Computed values

## Pd (palladium) [Fm-3m, No. 225]
DFT-PBE results
K$_{0}$: 169 GPa
measured: bulk modulus 180 GPa (fcc)

## Hf$_{3}$TiC$_{4}$ [Pmmm, No. 47], +2% biaxial strain in the (001) plane, other dimensions held
PET-OMAD-S (machine-learned potential) results
E$_{strained}$ − E$_{unstrained}$: 16.37 meV per atom
mean biaxial stress (tension positive): 10.62 GPa

## Ni$_{12}$AsP$_{2}$ [Pm, No. 6]
DFT-PBE results
magnetic moment per atom: 0.00 μ_B/atom

## RbKH2 [P4/mmm]
TPSS results
electron effective mass m*: 0.54 m_e

## HfZrSi$_{4}$ [F222, No. 22]
optB86b-vdW results
mean atomic volume: 16.3 Å^3/atom

## RuCo$_{2}$NiSi$_{8}$ [Cm, No. 8], +0.75% shear strain between [010] and [001]
DFT-PBE results
density of electronic states g(E) within roughly 0.4 eV on either side of the Fermi level: 0.364 states/eV per atom
E$_{strained}$ − E$_{unstrained}$: 0.153 meV per atom
shear stress: 0.473 GPa

## GeSiS4 [I-4], +2% biaxial strain in the (001) plane, other dimensions held
DFT-PBEsol results
electron effective mass m*: 0.95 m_e

## Ti4PdPt3Sn4 [P-43m]
DFT (LDA) results
remark: doubtful: it includes the strain energy of another functional's geometry
E$_{form}$: -0.81 eV atom⁻¹